Simulation summary

Q: What does r2SCAN give for CdZnSc4O8 [F-43m]?
A: The theoretical band gap is 3.7 eV.

Task: estimate the PET-MAD-S 1.6+D3(BJ) (machine-learned potential) result for Al₂Mg₂Se₅ [P3̄m1, No. 164].
Answer: formation energy -1.2 eV per atom

Task: estimate the HISS result for CdSr₂As₂ [Cmc2₁, No. 36].
Answer: theoretical band gap 1.5 eV

Task: estimate the mBEEF result for SrGeV₂O₈ [C2/m, No. 12].
Answer: hole mass (harmonic mean over directions) 1.979 m_e

Task: estimate the PET-MAD-S 1.6 (machine-learned potential) result for Sc₄ZnMgO₈ [R3m, No. 160].
Answer: volume 12 Å³ per atom

Q: What does LDA give for AuLuGe [P6₃mc, No. 186] (+2% uniaxial strain along [1-100], other dimensions held)?
A: The density of states within about 0.2 eV of the Fermi level is 0.196 states/eV per atom.

Task: estimate the rSCAN result for VMnIn2 [F-43m].
Answer: volume 20 Å³ per atom

Task: estimate the PET-OMat-S (machine-learned potential) result for Cu₃Ag₅ [P4/mmm, No. 123].
Answer: formation energy 0.0 eV per atom

Q: What does LDA give for CuAuF4 [C2/m]?
A: The volume is 12 Å³ per atom.

Q: What does r2SCAN give for MnSi₂ [P6₄22, No. 181]?
A: The formation energy is -0.1 eV per atom.

Task: estimate the PBEsol result for YLaO₃ [P2₁/m, No. 11] (remark: without LO-TO splitting).
Answer: highest zone-center phonon frequency 543 cm⁻¹

Task: estimate the r2SCAN result for RuNaF₆ [R3̄, No. 148] (+1% biaxial strain in the (0001) plane, other dimensions held).
Answer: net magnetic moment 0.4 μB per atom

Task: estimate the SevenNet-0 (machine-learned potential) result for Sn₂Ge₄SiC [Fmm2, No. 42] (remark: doubtful: it relaxed to a cell whose proportions differ from the given one's by over 8%).
Answer: lowest optical phonon at the zone centre (negative if imaginary) 59.40 cm⁻¹

Task: estimate the r2SCAN result for PbKF₃ [Pmmn, No. 59] (remark: doubtful).
Answer: mean electron effective mass 0.80 electron masses

Task: estimate the HSE06+BSE result for GaAgCl₃Br [P1, No. 1].
Answer: binding energy of the lowest direct exciton 1.236 eV, energy of the lowest bright exciton 3.492 eV and refractive index at 589 nm with excitons 1.862

Task: estimate the EAM (force field) result for Cu₃Ni₂Pt [P6̄m2, No. 187].
Answer: volume 12 Å³ per atom